Simulation summary

PBEsol predicts that a Cu substitutional on Au (site 2 of 3) in V-Au compound V2Au3 (P4/nmm, no. 129) (1/24 substitution) (remark: not the ground state) has a substitution energy E_sub of 0.26 eV.
PBEsol predicts that a Nb substitutional on Zr (site 3 of 3) in Zr3HfC2N2 (Pmm2, no. 25) (1/12 substitution) has a substitution energy E_sub of 0.97 eV.
BLYP predicts that a Li substitutional on Ca (6-fold site) in calcium iridium oxide (Ca5Ir3O12) (P-62m, no. 189) (1/10 substitution) (remark: doubtful: it includes the strain energy of another functional's geometry) has a substitution energy E_sub of 3.77 eV.
HSE06 gives a Cd substitutional on In (next to 3 As and 1 Sb) in GaIn3AsSb3 (R3m, no. 160) (1/12 substitution) a substitution energy E_sub of 0.57 eV.
r2SCAN+D3(BJ) gives P substituting for Te (site 3 of 3) in Hf4S4SeTe3 (P1) (1 in 6) a substitution energy E_sub of 0.98 eV.
HSE06 gives an Ag substitutional on Cu (site 1 of 4) in zeta-Sn3Cu10 (P6_3/m, no. 176) (1/20 substitution) a substitution energy E_sub of 0.13 eV.
PBEsol predicts that a Hf substitutional on Ta (site 2 of 2) in zirconium titanium tantalum silicide (ZrTiTa2Si8) (Pmm2, no. 25) (1/8 substitution) has a substitution energy E_sub of -0.86 eV.
PBEsol predicts that an I substitutional on Se (3-fold site) in a sheet of hafnium triselenide (1/48 substitution) (remark: doubtful) has a substitution energy E_sub of -0.04 eV.
SOGGA11 predicts that an Al substitutional on Pt (7-fold site) in Nb-Pt-Sn compound Nb4Pt5Sn5 (P1, no. 1) (1/10 substitution) (remark: doubtful: it includes the strain energy of another functional's geometry) has a substitution energy E_sub of 3.59 eV.
r2SCAN gives a Cd substitutional on Ga in gallium vanadium oxide (Ga3VO7) (R3m, no. 160) (1/9 substitution) a substitution energy E_sub of 4.04 eV.
optB88-vdW predicts that a Ge substitutional on Pt in Pt-In compound Pt3In2 (P6_3/mmc, no. 194) (1/24 substitution) (remark: doubtful: it includes the strain energy of another functional's geometry) has a substitution energy E_sub of 1.30 eV.
MACE-MPA-0 (machine-learned potential) gives a Cl substitutional on B in Pt6Ba2BGe (R-3m, no. 166) (1/4 substitution) a substitution energy E_sub of 1.68 eV.
PBEsol+D3(BJ) gives Al substituting for Ga (site 1 of 3) in InGa3As4 (Pm) (1 in 12) (remark: doubtful: it includes the strain energy of another functional's geometry) a substitution energy E_sub of -0.22 eV.
r2SCAN predicts that an In substitutional on Ge (site 1 of 2) in germanium disulfide (Fdd2, no. 43) (1/12 substitution) has a substitution energy E_sub of 0.71 eV.
BEEF-vdW gives Sr substituting for Ba in Ba2ThAg2Se5 (C2/m) (1 in 6) (remark: doubtful: it includes the strain energy of another functional's geometry) a substitution energy E_sub of 0.35 eV.
PET-OMat-S (machine-learned potential) predicts that a Ga substitutional on Cd in Hg3CdSTe3 (R3m, no. 160) (1/4 substitution) has a substitution energy E_sub of 0.18 eV.
r2SCAN predicts that an As substitutional on P in tungsten phosphide (W3P) (C2, no. 5) (1/8 substitution) has a substitution energy E_sub of 1.62 eV.
HSE06 gives a P substitutional on Ge in GeSi7 (Pmn2_1, no. 31) (1/4 substitution) (remark: doubtful) a substitution energy E_sub of 0.44 eV.
PBEsol predicts that an Al substitutional on In (12-fold site) in La-Au-In compound LaAuIn5 (P4/mmm, no. 123) (1/20 substitution) has a substitution energy E_sub of 0.33 eV.
HSE06 predicts that a Sc substitutional on Y in yttrium rhodium tin silicide (Y3Rh9Sn3Si2) (P-62m, no. 189) (1/6 substitution) has a substitution energy E_sub of 0.17 eV.
r2SCAN gives a Zn substitutional on As in barium rhodium tin arsenide (BaRh2SnAs) (I4mm, no. 107) (1/5 substitution) a substitution energy E_sub of 1.34 eV.
PET-OMat-S (machine-learned potential) gives a Li substitutional on Cu in Cu3AsS4 (P-43m, no. 215) (1/12 substitution) a substitution energy E_sub of -1.52 eV.
r2SCAN gives a Ge substitutional on Sb in A15 V3Sb (Pm-3n, no. 223) (1/8 substitution) a substitution energy E_sub of -0.37 eV.
vdW-DF-cx gives an I substitutional on Te in yttrium nickel telluride (Y5Ni2Te) (Fmmm, no. 69) (1/4 substitution) (remark: doubtful: it includes the strain energy of another functional's geometry) a substitution energy E_sub of 0.49 eV.
MS2 predicts that a Zn substitutional on Sn in A15 niobium-tin (Pm-3n, no. 223) (1/8 substitution) (remark: doubtful: it includes the strain energy of another functional's geometry) has a substitution energy E_sub of 1.43 eV.
r2SCAN gives Co substituting for Pd (next to 2 Al, 7 Pd and 4 Sc) in Sc2Pd5Al (Pbam) (1 in 20) a substitution energy E_sub of 1.27 eV.
r2SCAN predicts that a Pd substitutional on Ni in Co-Ni-Cu-Al compound CoNi2CuAl4 (R-3m, no. 166) (1/8 substitution) has a substitution energy E_sub of -0.21 eV.
PBEsol gives Cd substituting for Ca in SrCa3Rh (R-3m) (1 in 21) a substitution energy E_sub of 0.16 eV.
LDA predicts that Te substituting for Sb in famatinite Cu3SbS4 (I-42m) (1 in 4) (remark: doubtful: it includes the strain energy of another functional's geometry) has a substitution energy E_sub of 1.09 eV.
PBEsol predicts that a Pb substitutional on Al in Rh2O3(II)-type alumina (1/16 substitution) (remark: doubtful: the cell isn't fully relaxed) has a substitution energy E_sub of 7.91 eV.
PET-OMat-S (machine-learned potential) gives Bi substituting for Te in a sheet of Ag2TeI6 (1 in 4) a substitution energy E_sub of -1.13 eV.
optB88-vdW predicts that a S substitutional on Se (site 5 of 6) in W2Se3Te (P1, no. 1) (1/12 substitution) (remark: doubtful: it includes the strain energy of another functional's geometry) has a substitution energy E_sub of -0.70 eV.